DFT results

compound, case, method, remark, result
reaction Cu(hfac)(cod)* → Cu(cod)* + hfac* on Al-terminated θ-CuAl2(001) precovered with 3.8 CH3 per nm², "1.83 nm² cell, cod: 1,5-cyclooctadiene, hfac: hexafluoroacetylacetonate", harmonic transition-state theory on r2SCAN+rVV10//rev-vdW-DF2, "the same calculation in rev-vdW-DF2 missed its lab check on clean surfaces' barriers; the surface itself rearranges; a bond is so stretched that an adsorbate may be little more than its pieces; an adsorbed state may be short-lived; it may split as it lands; the search may have missed a lower arrangement of the layer; may be too fast, as any rise to the separated fragments isn't counted", log10(kf/s⁻¹) at 200 °C 5.9; log10(kf/s⁻¹) at 300 °C 7.1; log10(kf/s⁻¹) at 400 °C 8.0
N2H4* → 2 NH2* on CH2CHCH2-precovered Ir(211) (1.8 CH2CHCH2/nm²), lateral cell area: 1.09 nm², harmonic transition-state theory on r2SCAN+rVV10//rev-vdW-DF2, the same calculation in rev-vdW-DF2 missed its lab check on clean surfaces' barriers, "log10(kf/s⁻¹) at 200 °C 10.3; log10(kf/s⁻¹) at 300 °C 10.9; log10(kf/s⁻¹) at 400 °C 11.3; log10 of the reverse rate coefficient in s⁻¹ per surface site at 300 °C, for unit coverages of the reacting species -12.4"
reaction Al(CH3)2(Cp)* → Al(CH3)2* + (Cp)* on Al-terminated RuAl(100), -, harmonic transition-state theory on RPBE//rev-vdW-DF2, "an adsorbate's ring lies on the surface, and has nearly left its metal", log10(kf/s⁻¹) at 200 °C 12.2; log10(kf/s⁻¹) at 300 °C 12.5; log10(kf/s⁻¹) at 400 °C 12.6
CH3CHC(ads) → CH2CHC(ads) + H(ads) on the Rh(100) surface, -, harmonic transition-state theory on RPBE//rev-vdW-DF2, -, "log10(kf/s⁻¹) at 200 °C 6.2; log10(kf/s⁻¹) at 300 °C 7.3; log10(kf/s⁻¹) at 400 °C 8.1; log10 of the reverse rate coefficient in s⁻¹ per surface site at 300 °C, for unit coverages of the reacting species 7.7"
"cleavage of oxygen from surface-bound MoO2I, with MoOI and O both staying adsorbed, on Mo5Si3(110) terminated by silicon", -, harmonic transition-state theory on RPBE//rev-vdW-DF2, the saddle has no imaginary mode on a rigid slab, "log10(kf/s⁻¹) at 200 °C 11.6; log10(kf/s⁻¹) at 300 °C 11.9; log10(kf/s⁻¹) at 400 °C 12.2; log10 of the reverse rate coefficient in s⁻¹ per surface site at 300 °C, for unit coverages of the reacting species 8.1"
Si3H8* → SiH3SiH2* + SiH3* step on Si-terminated tetragonal-phase MoSi2(112) at an I pre-coverage of 5.6 nm⁻², lateral cell area: 1.24 nm², harmonic transition-state theory on RPBE//rev-vdW-DF2, "the surface itself rearranges; the barrier may be far too high, as the path may not begin at the reactant's lowest pose; the layer rearranges into a higher form than its reference, and a lower one may exist; the search may have missed a lower arrangement of the layer; only an estimate, as no saddle converged; the reactant is unbound in this method, so this means little", log10(kf/s⁻¹) at 200 °C -30.0; log10(kf/s⁻¹) at 300 °C -22.9; log10(kf/s⁻¹) at 400 °C -17.9
reaction Mo(CH2CHCH2)Cp(CO)2* + O* → Mo(CH2CHCH2)(CO)2* + cyclo[CH(O)CHCHCHCH]* on Mo(111), -, harmonic transition-state theory on rev-vdW-DF2, "this method missed its lab check on barriers; the barrier may be far too high, as the path may not begin at the reactant's lowest pose; only an estimate, as no saddle converged", "log10 of the forward rate constant in site⁻¹ s⁻¹ at 200 °C and unit coverages -6.9; log10 of the forward rate constant in site⁻¹ s⁻¹ at 300 °C and unit coverages -3.3; log10 of the forward rate constant in site⁻¹ s⁻¹ at 400 °C and unit coverages -0.7; log10 of the reverse rate coefficient in s⁻¹ per surface site at 300 °C, for unit coverages of the reacting species 0.8"
Si2H6* → 2 SiH3* over Ni–Si-terminated NiSi(111) bearing 2.6 PF3 per nm², lateral cell area: 1.16 nm², harmonic transition-state theory on RPBE//rev-vdW-DF2, "the surface itself rearranges; the layer rearranges into a higher form than its reference, and a lower one may exist; the reactant is unbound in this method, so this means little", log10(kf/s⁻¹) at 200 °C -0.8; log10(kf/s⁻¹) at 300 °C 1.3; log10(kf/s⁻¹) at 400 °C 2.7
"dissociation of adsorbed WO2Cl2 into adsorbed WO2Cl and Cl on H-covered, Si-terminated tetragonal WSi2(112) (7.2 H nm⁻²)", lateral cell area: 1.24 nm², harmonic transition-state theory on r2SCAN+rVV10//rev-vdW-DF2, "the same calculation in rev-vdW-DF2 missed its lab check on clean surfaces' barriers; the layer rearranges into a higher form than its reference, and a lower one may exist; the saddle has no imaginary mode on a rigid slab; may be too fast, as any rise to the separated fragments isn't counted", log10(kf/s⁻¹) at 200 °C 4.3; log10(kf/s⁻¹) at 300 °C 5.9; log10(kf/s⁻¹) at 400 °C 6.9
"*CH3CH2I → *CH2CH2I + *H on CH2CHCHCH2*-precovered Ru(0001), 2.0 CH2CHCHCH2* nm⁻²", lateral cell area: 1.02 nm², harmonic transition-state theory on rev-vdW-DF2, this method missed its lab check on clean surfaces' barriers; the saddle is mainly another motion than the bond's breaking; further bonds break past the saddle, log10(kf/s⁻¹) at 200 °C 11.1; log10(kf/s⁻¹) at 300 °C 11.4; log10(kf/s⁻¹) at 400 °C 11.5
the reaction CH2C(CH2)NCHCHN* → CH2C(CH2)N* + CHCHN* on Al-terminated NiAl(100), -, harmonic transition-state theory on rev-vdW-DF2, this method missed its lab check on barriers, "log10(kf/s⁻¹) at 200 °C 1.1; log10(kf/s⁻¹) at 300 °C 3.3; log10(kf/s⁻¹) at 400 °C 4.9; log10 of the reverse rate coefficient in s⁻¹ per surface site at 300 °C, for unit coverages of the reacting species -11.0"
reaction Co(EtCp)2* + H* → Co(EtCp)* + EtCpH* on Co(0001), EtCpH: 1-ethylcyclopentadiene, harmonic transition-state theory on r2SCAN+rVV10//rev-vdW-DF2, "the same calculation in rev-vdW-DF2 missed its lab check on barriers; its magnetic state may differ from rev-vdW-DF2's; the path may rise further; an H atom lies under the surface at this top, so a lower path may exist; only an estimate, as no saddle converged", "log10 of the forward rate constant in site⁻¹ s⁻¹ at 200 °C and unit coverages -2.5; log10 of the forward rate constant in site⁻¹ s⁻¹ at 300 °C and unit coverages 0.1; log10 of the forward rate constant in site⁻¹ s⁻¹ at 400 °C and unit coverages 1.9; log10 of the reverse rate coefficient in s⁻¹ per surface site at 300 °C, for unit coverages of the reacting species -7.0"
reaction Sc(Me-amd)Cp2* → Sc(CH3NC(CH3)NCH2)Cp2* + H* on Al/Sc-terminated Al3Sc(111) precovered with 2.0 Me-amd per nm², "2.03 nm² cell, Me-amd: N,N'-dimethylacetamidinate", harmonic transition-state theory on r2SCAN+rVV10//rev-vdW-DF2, "the same calculation in rev-vdW-DF2 missed its lab check on clean surfaces' barriers; may be too fast, as any rise to the separated fragments isn't counted", log10(kf/s⁻¹) at 200 °C -1.5; log10(kf/s⁻¹) at 300 °C 0.9; log10(kf/s⁻¹) at 400 °C 2.6; decadic logarithm of the reactive sticking coefficient at 300 °C in the absence of blocking by the layer -10.3
reaction SiH2Cl2* → SiH2Cl* + Cl* on Si-terminated CoSi2(111) precovered with 2.7 Me-amd per nm², "1.49 nm² cell, Me-amd: N,N'-dimethylacetamidinate", harmonic transition-state theory on rev-vdW-DF2, "this method missed its lab check on clean surfaces' barriers; the layer has a lower arrangement that the search missed; the barrier may be too low, as DFT didn't follow the whole path", log10(kf/s⁻¹) at 200 °C 10.3; log10(kf/s⁻¹) at 300 °C 10.6; log10(kf/s⁻¹) at 400 °C 10.8
reaction TiF4* + Al* → TiF3* + AlF* on Al-terminated γ-TiAl(110) precovered with 17.5 Al per nm², lateral cell area: 1.37 nm², harmonic transition-state theory on r2SCAN+rVV10//rev-vdW-DF2, "the same calculation in rev-vdW-DF2 missed its lab check on clean surfaces' barriers; the barrier may be too low, as DFT didn't follow the whole path; the slab's lower magnetic state isn't used; may be too fast, as any rise to the separated fragments isn't counted", log10 of the forward rate constant in site⁻¹ s⁻¹ at 200 °C and unit coverages 3.0; log10 of the forward rate constant in site⁻¹ s⁻¹ at 300 °C and unit coverages 4.9; log10 of the forward rate constant in site⁻¹ s⁻¹ at 400 °C and unit coverages 6.2
Al(iPr-amd)(C2H5)2* → Al(C2H5)2* + iPr-amd* on Ni2Al3(10-11) (Al-terminated), "iPr-amd: N,N'-diisopropylacetamidinate", harmonic transition-state theory on RPBE//rev-vdW-DF2, "no saddle was found on the path; the reactant is unbound in this method, so this means little", log10(kf/s⁻¹) at 200 °C 10.5; log10(kf/s⁻¹) at 300 °C 11.3; log10(kf/s⁻¹) at 400 °C 12.0
reaction HCl* → Cl* + H* on Si-terminated IrSi(011) (axes b < a < c) precovered with 5.1 OH per nm², lateral cell area: 1.57 nm², harmonic transition-state theory on rev-vdW-DF2, this method missed its lab check on clean surfaces' barriers, "log10(kf/s⁻¹) at 200 °C 11.6; log10(kf/s⁻¹) at 300 °C 11.7; log10(kf/s⁻¹) at 400 °C 11.8; log10 of the reverse rate coefficient in s⁻¹ per surface site at 300 °C, for unit coverages of the reacting species 6.4"
reaction Zr(CH3NCH2)* → Zr* + CH3NCH2* on Al-terminated D023-ZrAl3(110), -, harmonic transition-state theory on optB88-vdW//rev-vdW-DF2, the same calculation in rev-vdW-DF2 missed its lab check on barriers, "log10(kf/s⁻¹) at 200 °C 0.5; log10(kf/s⁻¹) at 300 °C 2.7; log10(kf/s⁻¹) at 400 °C 4.2; log10 of the reverse rate coefficient in s⁻¹ per surface site at 300 °C, for unit coverages of the reacting species 9.0"
HfH(NH)(ads) → HfH(ads) + NH(ads) on mixed-terminated (Hf/N) HfN(100), -, harmonic transition-state theory on optB88-vdW//rev-vdW-DF2, the same calculation in rev-vdW-DF2 missed its lab check on barriers, "log10(kf/s⁻¹) at 200 °C -12.2; log10(kf/s⁻¹) at 300 °C -7.8; log10(kf/s⁻¹) at 400 °C -4.8; log10 of the reverse rate coefficient in s⁻¹ per surface site at 300 °C, for unit coverages of the reacting species 10.8"
the reaction CH3C(O)O* → CH2C(O)O* + H* on Pt(111), -, harmonic transition-state theory on rev-vdW-DF2, this method missed its lab check on barriers, "log10(kf/s⁻¹) at 200 °C -1.9; log10(kf/s⁻¹) at 300 °C 0.5; log10(kf/s⁻¹) at 400 °C 2.2; log10 of the reverse rate coefficient in s⁻¹ per surface site at 300 °C, for unit coverages of the reacting species 5.6"
reaction Si(CH3)2(OC(CF3)(CHC(CF3)(O)))* → hfac* + Si(CH3)2* on Cu(111), hfac: hexafluoroacetylacetonate, harmonic transition-state theory on optB88-vdW//rev-vdW-DF2, the same calculation in rev-vdW-DF2 missed its lab check on barriers, "log10(kf/s⁻¹) at 200 °C 8.4; log10(kf/s⁻¹) at 300 °C 9.7; log10(kf/s⁻¹) at 400 °C 10.6; log10 of the reverse rate coefficient in s⁻¹ per surface site at 300 °C, for unit coverages of the reacting species 13.1"
the reaction NiCp(NO)* + H* → Ni(NO)* + CpH* on Ni-terminated δ-Ni2Si(100) (axes b < a < c) precovered with 7.6 H per nm², 1.05 nm² cell, harmonic transition-state theory on r2SCAN+rVV10//rev-vdW-DF2, "the same calculation in rev-vdW-DF2 missed its lab check on clean surfaces' barriers; the layer rearranges into a higher form than its reference, and a lower one may exist; the surface itself rearranges; the barrier may be too low, as DFT didn't follow the whole path; DFT didn't follow the whole path; may be too fast, as any rise to the separated fragments isn't counted", log10 of the forward rate constant in site⁻¹ s⁻¹ at 200 °C and unit coverages 4.5; log10 of the forward rate constant in site⁻¹ s⁻¹ at 300 °C and unit coverages 5.9; log10 of the forward rate constant in site⁻¹ s⁻¹ at 400 °C and unit coverages 6.9
the reaction SiF3* → SiF2* + F* on Si-terminated ZrSi2(021) (axes c < a < b), -, harmonic transition-state theory on rev-vdW-DF2, "this method missed its lab check on barriers; the barrier may be too low, as DFT didn't follow the whole path", "log10(kf/s⁻¹) at 200 °C 2.1; log10(kf/s⁻¹) at 300 °C 4.1; log10(kf/s⁻¹) at 400 °C 5.4; log10 of the reverse rate coefficient in s⁻¹ per surface site at 300 °C, for unit coverages of the reacting species 4.3"
reaction Rh(CH2CHCH2)(CO)2* → Rh(CO)2* + CH2CHCH2* on Si-terminated MnP-type RhSi(011) (axes b < a < c) precovered with 7.6 I per nm², lateral cell area: 1.58 nm², harmonic transition-state theory on rev-vdW-DF2, "this method missed its lab check on clean surfaces' barriers; an adsorbed state may be short-lived; the surface itself rearranges; the layer rearranges into a higher form than its reference, and a lower one may exist; only an estimate, as no saddle converged; may be too fast, as any rise to the separated fragments isn't counted", log10(kf/s⁻¹) at 200 °C -14.8; log10(kf/s⁻¹) at 300 °C -10.5; log10(kf/s⁻¹) at 400 °C -7.5